## low-density amorphous InGaZnO₄ (4.75 g/cm³), O atom (neighbours Ga at 1.82 Å (which has 4 O), Zn at 1.95 Å (4 O), In at 2.02 Å (6 O), In at 2.61 Å (6 O); 3.82 Å from the defect) at an O vacancy (charge +2; the missing O was bonded to 1 In, 1 Ga and 1 Zn; nearest metals Zn at 2.3 Å, In at 3.3 Å, Ga at 3.3 Å and In at 3.6 Å), broadened by 1 eV, energy scale aligned to the experimental peak of ZnO
r²SCAN with half a core hole results
remark: such values missed their lab check; a learned potential made the glass
onset of the O K-edge absorption (where the cross-section reaches 0.25 Mb): 532.13 eV
centroid of the O K-edge absorption (over 528 to 548 eV): 539.08 eV
peak energy of the O K-edge absorption (1st of 4 peaks): 535.3 eV
peak energy of the O K-edge absorption (2nd of 4 peaks): 538.5 eV
peak energy of the O K-edge absorption (3rd of 4 peaks): 542.7 eV
peak energy of the O K-edge absorption (4th of 4 peaks): 547.3 eV